With r²SCAN ΔSCF, we obtain for gold in an interstitial position (Au_i) in elemental silicon (charge +1, atom: Au with 6 Si at 2.45 to 2.46 Å, part of the defect) (remark: such values missed their lab check, which had only other elements; the reference defect: the ground state's spin is unsure; one k-point can split like atoms by about 0.3 eV; the frozen core may make Au's shifts too large) an initial-state term of ΔEB(Au 4f) (reference: Au on the Si site, defect charge -1) of 1.24 eV.